DFT results

formula	space group	theory	remark	top zone-centre optical mode [cm⁻¹]
LiBF$_4$	I4$_1$/amd, No. 141	PBEsol	without LO-TO splitting	1082